hydroxylated α-Al2O3(0001), with 5.1 terminal OH and 5.1 bridging OH per nm², band of the antisymmetric Al-O stretch of OH bonded to three Al (mixed with the skeletal bend at OH bonded to three Al; bend of OH bonded to Al; 7 modes per cell), 1.4 nm² cell; DFT-PBEsol (remark: such values missed their lab check in r2SCAN+rVV10); harmonic wavenumber (intensity-weighted mean): 614 cm-1
elemental silicon (Si), complex of a substitutional carbon atom and a chlorine interstitial (C<sub>Si</sub>–Cl<sub>i</sub>), charge -1, Cs but nearly C3v symmetry, local vibrational mode: the 3rd highest of 3, mainly a stretch of Si-Cl; HSE06 at r2SCAN's lattice; harmonic wavenumber (64-site cell, one k-point): 575 cm-1
beta-trisilicon tetranitride in P6<sub>3</sub>/m, complex of silicon-site boron and nitrogen-site oxygen (B<sub>Si</sub>–O<sub>N</sub>), charge 0, Cs symmetry, local vibrational mode: the only one, mainly a stretch of N-B; HSE06 at r2SCAN's lattice (remark: may lie within the host's longitudinal optical band); harmonic wavenumber: 1179 cm-1
(101) surface of α-cristobalite SiO<sub>2</sub> with 4.9 Q³ silanols/nm², band of the Hf-N stretch of N bonded to two C and Hf (mixed with the rock of CH3 bonded to N; the 2nd highest in wavenumber of 3 such; one mode per cell) at the reacting site after the step O-H* + Hf(NEtMe)4 → O-Hf(NEtMe)3* + HNEtMe, 1.6 nm² cell; rev-vdW-DF2 (remark: such values missed their lab check in r2SCAN+rVV10; the product may have lower forms); harmonic wavenumber: 505 cm-1
hydroxyl-terminated monoclinic HfO<sub>2</sub>(-111) with 2.3 terminal and 2.3 bridged OH per nm², band of the umbrella of CH3 bonded to Si (3 modes per cell) at the reacting site after the step O-H* + SiMe3(NMe2) → O-SiMe3* + HNMe2, 1.3 nm² cell; DFT-PBEsol (remark: such values missed their lab check in r2SCAN+rVV10; the product may have lower forms); harmonic wavenumber (intensity-weighted mean): 1208 cm-1
magnesium monoxide (MgO), complex of magnesium-site boron and magnesium-site boron (B<sub>Mg</sub>–B<sub>Mg</sub>), charge 0, C2 symmetry, local vibrational mode: the 4th highest of 6, shared by the defect's B and B; DFT (r2SCAN) (remark: its lab check passed, but had no case like this; the structure may be metastable in r2SCAN); harmonic wavenumber: 774 cm-1; harmonic wavenumber (¹⁰B in place of ¹¹B at both of the defect's B): 798 cm-1
gallium mononitride (GaN), complex of gallium-site silicon and a native nitrogen interstitial (Si<sub>Ga</sub>–N<sub>i</sub>), charge 0, Cs symmetry, local vibrational mode: the 5th highest of 11; DFT (r2SCAN) (remark: may lie within the host's longitudinal optical band); harmonic wavenumber: 769 cm-1; harmonic wavenumber (¹⁵N in place of ¹⁴N at the defect's N): 769 cm-1; harmonic wavenumber (³⁰Si in place of ²⁸Si at the defect's Si): 767 cm-1; harmonic wavenumber (¹⁵N in place of ¹⁴N at an N 1.79 Å from the defect's Si): 764 cm-1